Calculated properties

According to HSE, a (010) slab of niobium subcarbide (Nb2C) (#62) (7.7 Å thick film) has an electronic DOS in a window of about ±0.2 eV centered on the Fermi energy of 0.449 states/eV per atom.